DFT results

At the PET-OMAD-S (machine-learned potential) level, ordered In0.6Al0.4N (R3m, no. 160) shows a formation energy of -0.5 eV/atom.

At the DFT-PBEsol level, ZrGeN2 (P4/mmm, no. 123) shows a lowest optical phonon at the zone centre (negative if imaginary) of -160.0 cm⁻¹.